Crystal	Symmetry	Functional	Remark	Mixing energy relative to HfZrI4Cl2 and HfZrBr4Cl2 in the C2 structure [meV/atom]
HfZrIBr3Cl2	P1	DFT (LDA)	doubtful: it includes the strain energy of another functional's geometry	5.976